{"compound": "SnGe", "space_group": "P6_3mc, #186", "system": "-1% uniaxial deformation along [0001]", "method": "GFN1-xTB (tight binding)", "volume per atom [Å3/atom]": 28.1}